First-principles data

Sc3RhAl3Sn2 [P-62m] | PBEsol | V/N 19 Å³ per atom
trigonal Sn2Ta [P3_212, #153], substitutional As impurity at the Sn site (As_Sn), site fraction 1/18 | LDA (remark: doubtful: it includes the strain energy of another functional's geometry) | substitution energy -0.1 eV
rock salt SeSn, substitutional Cu impurity at the Sn site (Cu_Sn), site fraction 1/16 | LAK (remark: doubtful: it includes the strain energy of another functional's geometry) | substitution energy -0.6 eV
monoclinic CsSiTe3 [Cc, #9], neutral Te vacancy (V_Te) (site 4 of 6), 40-atom supercell, referenced to the pure elements | PET-OMat-S (machine-learned potential) | energy of formation 1.2 eV
monoclinic Cl2H8MnN4 [C2/m, #12], neutral Cl vacancy (V_Cl), 45-site supercell | rSCAN | M_tot per cell 14 Bohr magnetons | largest single-site spin moment (m_max) 4.527 Bohr magnetons
triclinic FNPd [P-1, #2], neutral Pd vacancy (V_Pd), 36-atom supercell, referenced to the pure elements | WC (remark: doubtful: it includes the strain energy of another functional's geometry) | energy of formation 0.7 eV
monoclinic MnPtSe4 [C2/m, #12], substitutional vanadium impurity at the Mn site, site fraction 1/6 | r2SCAN+rVV10 (remark: not the ground state) | substitution energy -0.1 eV
(100)-oriented monoclinic As5Ga6P surface [C2, #5], 11.9 Å thin film | HSE06 | calculated E_gap 1.6 eV
(001)-oriented orthorhombic La2N4W surface [Fddd, #70], 6.6 Å thin film | BEEF-vdW | E_vac − E_VBM 5.2 eV
orthorhombic Cd3S2Te2Zn [Pmm2, #25], substitutional P impurity at the Te site (P_Te) (next to 2 Cd and 2 Zn), site fraction 1/8 | r²SCAN | lattice parameter along the a axis 4.195 angstrom | unit cell dimension b 4.318 angstrom | length of lattice vector c 12.23 angstrom | ⟨dNN⟩ (dopant site, 4-fold coordination) 2.416 angstrom | ΔV_atom/V_atom -2.331 %
Zr6CuGaGe [P-6] | r²SCAN | DOS within ~0.4 eV of EF 1.071 states/eV per atom | energy of mixing ΔE_mix (reference states: Zr6CuGa2 and Zr6CuGe2, both in space group P-62m) 1.149 meV per atom
(001)-oriented monoclinic CoCu5Ti6 surface [C2/m, #12], 12.6 Å thin film | r²SCAN (remark: doubtful) | surface energy 1.8 J/m2
(100)-oriented monoclinic AgBr2I surface [C2/m, #12], 3.7 Å thin film | PBEsol | E_vac − E_CBM 4.5 eV
RuIr5 [Cmmm] | HSE06 | DOS within ~0.2 eV of EF 0.667 states/eV per atom
Cr3Pd7 [C2/m] | vdW-DF2 (remark: not the ground state) | magnetic moment 0.9 μB/atom
tetragonal ordered Mg7In0.5Ga0.5 [P4/mmm, #123], substitutional Li impurity at the Ga site (Li_Ga), site fraction 1/4 | r²SCAN | lattice parameter along the a axis 6.293 angstrom | length of lattice vector c 8.921 angstrom | ⟨dNN⟩ (dopant site, 12-fold coordination) 3.151 angstrom | ΔV_atom/V_atom 0.582 %
monoclinic Hf3S2Se6V [Cm, #8], two-dimensional crystal, 2L | r2SCAN+D3(BJ)-ATM | WF 5.9 eV
orthorhombic C7Ge6Hf [Imm2, #44] | PET-OMAD-S (machine-learned potential) | E_f 0.4 eV/atom
Ca3Mg3In8 [C2/m], neutral Mg vacancy (next to 6 In and 2 Mg), 28-atom cell | HSE06 | DOS within ~0.4 eV of EF 0.293 states/eV per atom
Si [Ia-3], As substituting for Si, 1 in 64 | LDA (remark: doubtful: it includes the strain energy of another functional's geometry) | substitution energy 0.3 eV
(001)-oriented monoclinic GeN2Sr surface [P2_1/c, #14], 5.2 Å thin film | r2SCAN+SOC | E_vac − E_CBM 1.7 eV
V2Te3 [R-3] | r²SCAN (remark: not the ground state) | DOS within ~0.4 eV of EF 0.750 states/eV per atom | spin polarization around the Fermi energy 87.82 % | highest Γ-point phonon frequency of the simulation cell 233.2 1/cm | largest single-site spin moment (m_max) 2.295 Bohr magnetons
orthorhombic MoNb2S8V [Pmm2, #25] | r2SCAN+D3(BJ) (remark: doubtful: it includes the strain energy of another functional's geometry) | E_f -1.2 eV/atom
Hf4Zr3TiO4 [Cm] | r²SCAN | mass per unit volume 10.04 g/cm3 | mean NN distance 2.266 angstrom | lattice parameter along the a axis 10.26 angstrom | unit cell dimension b 6.394 angstrom | length of lattice vector c 7.549 angstrom | interaxial angle β in the conventional cell 132.7 deg